Calculated properties

CaPt$_2$Zn$_2$ in I4/mmm by r2SCAN+rVV10 → bulk modulus K 114 GPa
Ag$_3$In$_2$(PO$_4$)$_3$ in C2/c by r2SCAN+rVV10 → bulk modulus K 103 GPa
HgH$_{10}$C$_6$O$_2$ in P2$_1$/c by r2SCAN+rVV10 → bulk modulus K 14 GPa
Na₂TlGdCl₆ in No. 148 by r2SCAN meta-GGA → bulk modulus K 20 GPa